Computed values

Formula  System  Functional  Remark  Harmonic band position averaged over modes with intensities as weights [1/cm]
α-cristobalite SiO2(101) surface with 4.9 single silanol groups per nm²  band of the O-C stretch of CH3 bonded to O (mixed with the bend of CH bonded to two C and Hf; 2 modes per cell) at the reacting site after the step O-H* + Hf(MeCp)2Me(OMe) → O-Hf(MeCp)2(OMe)* + CH4, lateral cell size 1.6 nm²  rev-vdW-DF2  such values missed their lab check in r2SCAN+rVV10; the product may have lower forms  1037
amorphous HfO2 with 6.7 OH per nm²  band of the symmetric Mo-O stretch of O bonded to Hf and Mo (mixed with the bend of OH bonded to two Hf; 2 modes per cell) at the reacting site after the step O-H* + MoO2Cl2 → O-MoO2Cl* + HCl, 1.2 nm² cell  PBEsol  such values missed their lab check in r2SCAN+rVV10; one small patch, and a learned potential made the glass; the product may have lower forms  870